DFT results

compound	symmetry	theory	ε(0)	measured
beta-Ge3N4	P63/m	r2SCAN	9.3	Ge3N4 (phase not stated): static permittivity = 6.5 (film)